r2SCAN on r2SCAN+rVV10 geometries run on bare Ru(0001) slab, C atom (bonded to 3 H and Si; one of 3 alike) of intact adsorbed SiMe3(NEt2), adsorbate coverage of 0.99 per nm² finished: Bader effective charge of carbon in the ground state = -0.73 e, initial-state C 1s CLS range over like atoms (max − min) = 0.16 eV
r2SCAN on r2SCAN+rVV10 geometries run on hydroxylated monoclinic HfO2(-111) surface (2.3 terminal OH/nm², 2.3 bridging OH/nm²), C atom (bonded to 3 H and Al; C-Al 1.98 Å) of intact adsorbed AlMe2Cl, adsorbate coverage of 0.76 per nm² finished: Bader effective charge of carbon in the ground state = -0.67 e, net Bader charge of the core-ionized carbon atom, core-hole charge included = -1.36 e, Bader electrons gained by the adsorbate upon core-hole creation (overestimates the charge transfer) = 0.14
r2SCAN on r2SCAN+rVV10 geometries run on bare NiAl(110), C atom (bonded to 2 H, N and C; one of 2 alike) of intact adsorbed HNEt2, coverage 1.08 per nm² finished: Bader effective charge of carbon in the ground state = 0.29 e
r2SCAN on r2SCAN+rVV10 geometries run on hydroxylated α-Al2O3(0001) surface with 15.3 bridging OH groups per nm², C atom (in C4H12NSi; bonded to 2 H, N and C; one of 2 alike) of the adsorbed product of the step O-H* + SiH2(NEt2)2 → O-SiH2(NEt2)* + HNEt2, adsorbate coverage of 0.73 per nm² (remark: the product may have lower forms) finished: Bader effective charge of carbon in the ground state = 0.34 e, net Bader charge of the core-ionized carbon atom, core-hole charge included = -0.74 e, Bader electrons gained by the adsorbate upon core-hole creation (overestimates the charge transfer) = 0.10, initial-state C 1s CLS range over like atoms (max − min) = 0.08 eV
r2SCAN on r2SCAN+rVV10 geometries run on clean, distorted cubic TaN(100) surface, C atom (in C5H7O; bonded to O and 2 C) of reacted acetylacetone (enol) (split into C5H7O (on Ta) and OH (on Ta)), adsorbate coverage of 0.65 per nm² (remark: the thin slab distorts; the surface is metastable, as it has a lower form; other products may be lower) finished: Bader effective charge of carbon in the ground state = 0.64 e, net Bader charge of the core-ionized carbon atom, core-hole charge included = -0.48 e, Bader electrons gained by the adsorbate upon core-hole creation (overestimates the charge transfer) = 1.06
r2SCAN on r2SCAN+rVV10 geometries run on dried amorphous SiO2, with strained, exposed Si and 1.4 free OH per nm², C atom (in C3H9HfO3; bonded to 3 H and O; C-O 1.45 Å) of reacted Hf(OMe)4 (split into C3H9HfO3 (on O and Si) and CH3O (on Si)), coverage 0.69 per nm² (remark: one small patch, and a learned potential made the glass; the surface is metastable, as it has a lower form; other products may be lower) finished: Bader effective charge of carbon in the ground state = 0.40 e, net Bader charge of the core-ionized carbon atom, core-hole charge included = -0.61 e, Bader electrons gained by the adsorbate upon core-hole creation (overestimates the charge transfer) = 0.13
DFT (r2SCAN) run on an extra C atom in amorphous Ta2N, in one cell, at the highest saddle of the easiest endless path, with nearby atoms Ta 2.01, Ta 2.02, Ta 2.21, Ta 2.25, Ta 2.51 Å away (remark: a learned potential made the glass) finished: C net atomic charge (Bader partitioning) = -1.74 e, approximate V̄_C per atom = 9.6 Å^3, max. host atom displacement (Ta moves most) = 0.42 Å
r2SCAN on r2SCAN+rVV10 geometries run on bare TiN(100), C atom (bonded to 2 H, N and C; one of 3 alike) of intact adsorbed NEt3, coverage 0.86 per nm² (remark: the hole is probably overscreened in this small cell) finished: net Bader charge of the core-ionized carbon atom, core-hole charge included = -0.78 e, Bader electrons gained by the adsorbate upon core-hole creation (overestimates the charge transfer) = 0.52
r2SCAN on r2SCAN+rVV10 geometries run on Si(111) with a full monolayer of CH3 in on-top sites, C atom (in CO2; bonded to 2 O, and to C of the surface) of reacted CO2 (turned into C2H3O2 (with CH3 from the slab, on Si)), adsorbate coverage of 0.87 per nm² (remark: other products may be lower; less sure, as electrons probably drifted into a level that the hole pulls down) finished: net Bader charge of the core-ionized carbon atom, core-hole charge included = 0.41 e, Bader electrons gained by the adsorbate upon core-hole creation (overestimates the charge transfer) = 1.05
r2SCAN on r2SCAN+rVV10 geometries run on bare GaAs(110), C atom (bonded to 2 H, O and C) of intact adsorbed EtOH, coverage 0.74 per nm² finished: Bader effective charge of carbon in the ground state = 0.45 e
DFT (r2SCAN) run on additional C atom in a-TiSi, in one cell, at the highest saddle of the easiest endless path, with nearby atoms Si 1.87, Si 1.93, Ti 2.01, Ti 2.05, Ti 2.39 Å away (remark: a learned potential made the glass) finished: C net atomic charge (Bader partitioning) = -2.28 e, approximate V̄_C per atom = 8.1 Å^3, max. host atom displacement (Ti moves most) = 0.47 Å
r2SCAN on r2SCAN+rVV10 geometries run on bare Cu(111), C atom (in C4H13AlN; bonded to 2 H, N and C) of reacted AlH3(NEtMe2) (split into C4H13AlN (on Cu) and H (on Cu)), coverage 1.14 per nm² (remark: other products may be lower; the hole is probably overscreened in this small cell) finished: net Bader charge of the core-ionized carbon atom, core-hole charge included = -0.77 e, Bader electrons gained by the adsorbate upon core-hole creation (overestimates the charge transfer) = 0.49
r2SCAN on r2SCAN+rVV10 geometries run on gaseous tetramethylsilane (SiMe4), C atom (bonded to 3 H and Si; one of 4 alike), isolated-molecule calculation finished: Bader effective charge of carbon in the ground state = -0.63 e, net Bader charge of the core-ionized carbon atom, core-hole charge included = -1.37 e
r2SCAN on r2SCAN+rVV10 geometries run on bare RuAl(110), C atom (bonded to 2 H, and to 2 Ru and Al of the surface) of intact adsorbed CH2, coverage 1.00 per nm² finished: Bader effective charge of carbon in the ground state = -0.68 e, net Bader charge of the core-ionized carbon atom, core-hole charge included = -1.26 e, Bader electrons gained by the adsorbate upon core-hole creation (overestimates the charge transfer) = 0.88
r2SCAN on r2SCAN+rVV10 geometries run on bare Co(0001) slab, C atom (in C4H10Ga; bonded to 2 H, C and Ga; one of 2 alike) of reacted GaEt3 (split into C4H10Ga (on Co) and C2H5 (on Co)), adsorbate coverage of 1.19 per nm² (remark: other products may be lower) finished: Bader effective charge of carbon in the ground state = -0.30 e, net Bader charge of the core-ionized carbon atom, core-hole charge included = -1.15 e, Bader electrons gained by the adsorbate upon core-hole creation (overestimates the charge transfer) = 0.65
r2SCAN on r2SCAN+rVV10 geometries run on bare Ir(111), C atom (bonded to 3 H and C; C-C 1.52 Å; 3.0 Å above the adsorbate-free surface's top heavy atom) of intact adsorbed AlEt3, coverage 0.98 per nm² (remark: partly dissociated, with a bond stretched by over 18%) finished: Bader effective charge of carbon in the ground state = 0.03 e, net Bader charge of the core-ionized carbon atom, core-hole charge included = -1.11 e, Bader electrons gained by the adsorbate upon core-hole creation (overestimates the charge transfer) = 0.52
r2SCAN on r2SCAN+rVV10 geometries run on gaseous 1,3-cyclohexadiene (chd), C atom (bonded to H and 2 C; C-C 1.34 to 1.46 Å; one of 2 alike), isolated molecule finished: Bader effective charge of carbon in the ground state = 0.13 e, net Bader charge of the core-ionized carbon atom, core-hole charge included = -1.24 e
r2SCAN on r2SCAN+rVV10 geometries run on pristine (001) facet of C54-type TiSi2, C atom (bonded to 3 H and N; one of 6 alike) of intact adsorbed HfCp(NMe2)3, adsorbate coverage of 0.64 per nm² (remark: the thin slab distorts; the surface is metastable, as it has a lower form; partly dissociated, with a bond stretched by over 18%) finished: Bader effective charge of carbon in the ground state = 0.44 e, initial-state C 1s CLS range over like atoms (max − min) = 0.31 eV
r2SCAN on r2SCAN+rVV10 geometries run on bare Pt(111) slab, C atom (in C8H10O2Ru; bonded to 3 H and C; one of 2 alike) of the adsorbed product of the step Ru(dmbd)(CO)3 → Ru(dmbd)(CO)2* + CO* (dmbd = 2,3-dimethylbutadiene), adsorbate coverage of 0.94 per nm² (remark: the program warned about the relaxation's electronic state; the product may have lower forms) finished: Bader effective charge of carbon in the ground state = -0.01 e, net Bader charge of the core-ionized carbon atom, core-hole charge included = -1.15 e, Bader electrons gained by the adsorbate upon core-hole creation (overestimates the charge transfer) = 0.60
r2SCAN on r2SCAN+rVV10 geometries run on bare Mo(110) slab, C atom (bonded to 2 H, O and C) of intact adsorbed BuOH, adsorbate coverage of 0.89 per nm² finished: Bader effective charge of carbon in the ground state = 0.44 e, net Bader charge of the core-ionized carbon atom, core-hole charge included = -0.65 e, Bader electrons gained by the adsorbate upon core-hole creation (overestimates the charge transfer) = 0.46
r2SCAN on r2SCAN+rVV10 geometries run on gaseous benzenethiol (PhSH), C atom (bonded to H and 2 C; C-C 1.39 Å; the lower in binding energy of 2 such), isolated-molecule calculation finished: Bader effective charge of carbon in the ground state = 0.05 e, net Bader charge of the core-ionized carbon atom, core-hole charge included = -1.25 e
r2SCAN on r2SCAN+rVV10 geometries run on H-terminated Si0.5Ge0.5(100)-(2×1) (one H per dimer atom), C atom (in C2H2F3O2; bonded to 3 F and C) of reacted CF3COOH (turned into C2H2F3O2 (with H from the slab, on Si)), adsorbate coverage of 0.82 per nm² (remark: one random arrangement of the alloy; other products may be lower) finished: Bader effective charge of carbon in the ground state = 1.87 e, net Bader charge of the core-ionized carbon atom, core-hole charge included = 0.92 e, Bader electrons gained by the adsorbate upon core-hole creation (overestimates the charge transfer) = 0.12
r2SCAN on r2SCAN+rVV10 geometries run on bare W(110) slab, C atom (in C8H10O2Ru; bonded to 3 C and Ru; one of 2 alike) of the adsorbed product of the step Ru(dmbd)(CO)3 → Ru(dmbd)(CO)2* + CO* (dmbd = 2,3-dimethylbutadiene), adsorbate coverage of 0.88 per nm² (remark: the product may have lower forms) finished: Bader effective charge of carbon in the ground state = -0.13 e
r2SCAN on r2SCAN+rVV10 geometries run on pristine (010) facet of β-phase Ga2O3, C atom (in C5HF6O2; bonded to 3 F and C; C-F 1.31 to 1.42 Å, C-C 1.57 Å) of reacted hexafluoroacetylacetone (enol) (split into C5HF6O2 (on Ga and O) and H (on O)), adsorbate coverage of 0.73 per nm² (remark: the surface is metastable, as it has a lower form; other products may be lower) finished: Bader effective charge of carbon in the ground state = 1.80 e
r2SCAN on r2SCAN+rVV10 geometries run on amorphous Si3N4 with areal densities of 4.3 × 10¹⁴ NH2/cm² and 4.3 × 10¹⁴ NH/cm², C atom (in C2H6In; bonded to 3 H and In; one of 2 alike) of reacted InMe3 (split into C2H6In (on N) and CH3 (on Si)), adsorbate coverage of 0.86 per nm² (remark: one small patch, and a learned potential made the glass; the surface is metastable, as it has a lower form; other products may be lower) finished: Bader effective charge of carbon in the ground state = -0.36 e, net Bader charge of the core-ionized carbon atom, core-hole charge included = -1.21 e, Bader electrons gained by the adsorbate upon core-hole creation (overestimates the charge transfer) = 0.18, initial-state C 1s CLS range over like atoms (max − min) = 0.10 eV
r2SCAN on r2SCAN+rVV10 geometries run on bare Rh(111), C atom (bonded to 3 H and C; C-C 1.51 Å) of intact adsorbed acetylacetone (enol), coverage 1.01 per nm² finished: Bader effective charge of carbon in the ground state = -0.01 e, net Bader charge of the core-ionized carbon atom, core-hole charge included = -1.12 e, Bader electrons gained by the adsorbate upon core-hole creation (overestimates the charge transfer) = 0.60
r2SCAN on r2SCAN+rVV10 geometries run on clean In2O3(111) (bixbyite, space group Ia-3), C atom (in C5H7O2; bonded to O and 2 C; one of 2 alike) of reacted acetylacetone (enol) (split into C5H7O2 (on In) and H (on O)), adsorbate coverage of 0.56 per nm² (remark: other products may be lower) finished: Bader effective charge of carbon in the ground state = 0.78 e, initial-state C 1s CLS range over like atoms (max − min) = 0.10 eV
r2SCAN on r2SCAN+rVV10 geometries run on hydroxylated monoclinic ZrO2(-111), with 4.5 bridging OH per nm², C atom (in C4H9S; bonded to 2 H and 2 C; one of 2 alike) of reacted BuSH (split into C4H9S (on Zr) and H (on O)), coverage 0.75 per nm² (remark: other products may be lower) finished: Bader effective charge of carbon in the ground state = 0.04 e, net Bader charge of the core-ionized carbon atom, core-hole charge included = -1.04 e, Bader electrons gained by the adsorbate upon core-hole creation (overestimates the charge transfer) = 0.14
r2SCAN on r2SCAN+rVV10 geometries run on gaseous acetic acid (AcOH), C atom (bonded to 2 O and C), isolated-molecule calculation finished: Bader effective charge of carbon in the ground state = 1.60 e, net Bader charge of the core-ionized carbon atom, core-hole charge included = 0.49 e
r2SCAN on r2SCAN+rVV10 geometries run on bare amorphous InGaZnO4, C atom (bonded to 3 H and Ga; C-Ga 2.01 Å) of intact adsorbed GaMe3, coverage 0.86 per nm² (remark: one small patch, and a learned potential made the glass; at best metastable, as a reacted form is lower) finished: Bader effective charge of carbon in the ground state = -0.43 e, net Bader charge of the core-ionized carbon atom, core-hole charge included = -1.23 e, Bader electrons gained by the adsorbate upon core-hole creation (overestimates the charge transfer) = 0.17
r2SCAN on r2SCAN+rVV10 geometries run on gaseous tetrakis(isocyanato)silane (Si(NCO)4), C atom (bonded to O and N; one of 4 alike), isolated molecule finished: Bader effective charge of carbon in the ground state = 2.02 e, net Bader charge of the core-ionized carbon atom, core-hole charge included = 0.58 e
DFT (r2SCAN) run on 4H-silicon carbide, phosphorus-oxygen pair (P_{Si}–O_{i}), 4H polytype, charge +1, on the Si site with 4 C at 1.88 to 1.89 Å and the C site with 4 Si at 1.88 to 1.90 Å, atom: C with 1 O at 1.40 Å, 1 P at 1.78 Å and 2 Si at 1.87 to 1.91 Å, 1.4 Å from the defect finished: ground-state partial charge on carbon from Bader analysis = -1.31 e, Bader charge difference Δq of C (defective minus pristine crystal) = 1.42 e